Computed values

Compound	Space group	Theory	Hole effective mass (harmonic mean over directions) [m_0]
SbSeCl	R-3m	TASK	1.468